First-principles data

We ran DFT-r2SCAN on interstitial H near the interface of Al2O3 on As-terminated In0.5Ga0.5As(001) (0.3 Å into the amorphous Al2O3 from interface 2, the lower As-terminated (001) face of In0.5Ga0.5As against Al2O3, bonded to 1 O at charge +1, bonded to 2 Al at charge -1) (remark: one site in one model; shallow levels aren't counted; includes a wider rearrangement of the stack) and found that its lowest-energy charge state over the entire In0.5Ga0.5As bandgap is 1 e.